Computed values

rev-vdW-DF2 gives the adsorbed Ta(NH)Br₅ species on the N-terminated (101̄1) facet of ε-phase TaN (remark: some starts fell apart, so it may be short-lived) a shortest bond from adsorbate Ta to surface Ta of 3.33 angstrom, a d(Br_ads–Ta_surf), shortest of 2.57 angstrom, a d(N_ads–Ta_surf), shortest of 2.11 angstrom, a length of the longest Ta-Br bond within the adsorbed species of 2.82 angstrom, a length of the Ta–N bond in the adsorbed state of 2.06 angstrom and a length of the N–H bond in the adsorbed state of 1.03 angstrom.